Calculated properties

formula & space group & system & functional & remark & result \\
\hline
hexagonal TlBr$_2$I & P6$_3$/mmc & - & DFT (LDA) & without LO-TO splitting & top zone-centre optical mode 209 cm-1 \\
rhombohedral ordered In$_{0.25}$Al$_{0.75}$P$_{0.5}$Sb$_{0.5}$ & R3m & biaxially strained by +0.5% in the (0001) plane & r2SCAN0 & - & calculated VBM–CBM gap 2.1 eV \\
tetragonal Sr$_3$PbS$_4$ & P4/mmm & - & DFT-PBEsol & - & static k value 38 \\
Ti2ZrRh & P4/mmm & - & DFT-PBEsol & - & D(E) averaged from about 0.2 eV below to about 0.2 eV above E$_F$ 1.055 states/eV per atom; mean magnitude of the group velocity on the Fermi surface 2.861 10⁵ m/s; G$_{VRH}$ 47.46 GPa; Young's modulus (Voigt–Reuss–Hill average) 127.8 GPa; elastic stiffness constant C$_{11}$ 183.6 GPa; elastic stiffness constant C$_{12}$ 144.9 GPa \\